DFT results

DFT (r2SCAN) predicts that ScYRb$_{2}$S$_{4}$ (No. 166) has a bulk modulus of 49 GPa. DFT (r2SCAN) predicts that Ba2Pd (R-3m) has a bulk modulus of 13 GPa.